First-principles data

1. Mg$_{2}$ScPd$_{2}$ (C2/m): HSE (remark: without LO-TO splitting) highest-frequency Γ mode without LO–TO splitting 275 cm-1
2. Sr2CdAsSb (Cmc21), +1.5% biaxial strain in the (010) plane: r²SCAN (remark: without LO-TO splitting) highest-frequency Γ mode without LO–TO splitting 161 cm-1
3. Co$_{2}$Ni$_{2}$GeSi (P4mm): GGA-PBEsol (remark: without LO-TO splitting) highest-frequency Γ mode without LO–TO splitting 442 cm-1
4. AlGe$_{2}$Sb (I-42d), +1.6% biaxial strain parallel to (001), zero out-of-plane strain: CHGNet 0.3.0 (machine-learned potential) (remark: doubtful: it relaxed to a cell whose proportions differ from the given one's by over 8%; without LO-TO splitting) highest-frequency Γ mode without LO–TO splitting 271 cm-1
5. CsLaHgBr6 (P312), at 1 GPa: GGA-PBEsol (remark: without LO-TO splitting) highest-frequency Γ mode without LO–TO splitting 173 cm-1
6. WRh2Cu (Pmmm): SOGGA11 (remark: without LO-TO splitting) highest-frequency Γ mode without LO–TO splitting 218 cm-1
7. Ta$_{8}$Hg (I4/mmm): PET-OMat-S (machine-learned potential) (remark: without LO-TO splitting) highest-frequency Γ mode without LO–TO splitting 170 cm-1
8. BeAg2GeTe3Se (#1), biaxial ε∥ = +3%, (001) plane: GGA-PBEsol (remark: without LO-TO splitting) highest-frequency Γ mode without LO–TO splitting 466 cm-1
9. Ta2NbSi6 (C222): PET-OMat-S (machine-learned potential) (remark: without LO-TO splitting) highest-frequency Γ mode without LO–TO splitting 395 cm-1
10. MgZr4Ag (P4/mmm): GGA-PBEsol (remark: without LO-TO splitting) highest-frequency Γ mode without LO–TO splitting 217 cm-1
11. Rb$_{2}$BeO$_{2}$ (I4/mmm): BEEF-vdW (remark: without LO-TO splitting) highest-frequency Γ mode without LO–TO splitting 1392 cm-1
12. BaTe (Pm-3m), -1% biaxial strain in the (001) plane: GGA-PBEsol (remark: without LO-TO splitting) highest-frequency Γ mode without LO–TO splitting 76 cm-1
13. SrMgAg$_{5}$ (I-4m2), -0.75% uniaxial deformation along [001]: GGA-PBEsol (remark: without LO-TO splitting) highest-frequency Γ mode without LO–TO splitting 278 cm-1
14. β-Sn, +1% uniaxial deformation along [001]: HSE (remark: without LO-TO splitting) highest-frequency Γ mode without LO–TO splitting 128 cm-1; vs expt.: Sn (β-Sn, I41/amd): highest zone-centre phonon = 126.6 cm⁻¹ (Γ5 mode, zero-pressure value of fit to pressure data, Raman spectroscopy)
15. Zr$_{3}$FeRh$_{2}$ (P4/mmm): r²SCAN (remark: without LO-TO splitting) highest-frequency Γ mode without LO–TO splitting 215 cm-1
16. NbAu (P4/nmm): rev-vdW-DF2 (remark: without LO-TO splitting) highest-frequency Γ mode without LO–TO splitting 233 cm-1